Calculated properties

Calculations on the substitutional-interstitial W-N pair (W on the Al site) in cubic aluminium (Al) (space group Fm-3m) (pair at 2.08 Å in a cell of 108 lattice sites, no bridging host atoms, 3 Al in the first shell of N) with DFT-r2SCAN yield a relaxation volume change ΔV_rel on pairing of 2.5 Å^3, a largest shift in position of any host atom of 0.15 angstrom, a W Bader charge of -2.60 e, a d_min(W-Al) of 2.69 angstrom, an off-center displacement of W of 0.16 angstrom and a N Bader charge of -2.25 e.
Calculations on the P-P pair (P on Cu's site) in Cu (space group Fm-3m) (108-site supercell, 3.11 Å apart, on lattice sites 2.53 Å apart, sharing 4 host neighbours) with DFT-r2SCAN yield a relaxation volume change ΔV_rel on pairing of 1.9 Å^3, a largest shift in position of any host atom of 0.08 angstrom, a P Bader charge of -0.55 e, a d_min(P-Cu) of 2.32 angstrom and an off-center displacement of P of 0.29 angstrom.